Simulation summary

Calculations on Co2Pt7 in #162 with LDA (VWN) yield a magnetic moment per atom of 0.65 μB/atom.